Simulation summary

Pd(0 0 1) surface, 17.7 Å thick film; PBEsol (remark: doubtful: it includes the strain energy of another functional's geometry); E_surf: 2.03 J/m² [expt.: Pd (fcc, Fm-3m): mean surface energy = 2.1 J/m²]
TiHfB₂(1 0 0) surface in Pmn2₁, 9.4 Å thick film; PET-OMat-S (machine-learned potential); E_surf: 2.82 J/m²
NbTi₅N₆(1 0 0) surface in C2/m, 4.5 Å thick film; PBEsol; E_surf: 2.99 J/m²
InAlN2 in Pmc21, (010) surface, 17.4 Å film; PBE; E_surf: 1.45 J/m²
AgS in C2/c, (010) surface, 4.2 Å film; PET-MAD-S 1.6 (machine-learned potential); E_surf: 0.78 J/m²
Zn₂Na₂S₃(0 1 0) surface in P2₁/c, 10.6 Å thick film; PBE (remark: doubtful: it includes the strain energy of another functional's geometry); E_surf: 0.37 J/m²
Fe₂MoHfSb₂(112̄0) surface in R3m, 4.2 Å thick film; PBE (remark: doubtful: it includes the strain energy of another functional's geometry); E_surf: 1.69 J/m²
TiSi(1 0 0) surface in Cmmm, 7.2 Å thick film; r²SCAN+rVV10 (remark: doubtful: it includes the strain energy of another functional's geometry); E_surf: 1.79 J/m²
Cu₂NiPt(0 1 0) surface in C2/m, 7.9 Å thick film; optB88-vdW (remark: doubtful: it includes the strain energy of another functional's geometry); E_surf: 2.31 J/m²
RbFe2As2 in I4/mmm, (101) surface, 3.6 Å film; PBEsol; E_surf: 0.96 J/m²
MgZn4S5 in R3m, (11-20) surface, 7.6 Å film; PET-MAD-S 1.6 (machine-learned potential); E_surf: 0.55 J/m²
NbTaN₂(1 0 0) surface in Imm2, 5.9 Å thick film; PBE (remark: doubtful: it includes the strain energy of another functional's geometry); E_surf: 2.94 J/m²